DFT results

monoclinic ordered WS1.25Se0.75 [Cm, no. 8], ordering with Cm symmetry, 40% of pairs unlike | DFT-r2SCAN (remark: doubtful: it includes the strain energy of another functional's geometry) | total energy minus that of the Cm configuration in which 35% of pairs are unlike: -2.750 meV atom⁻¹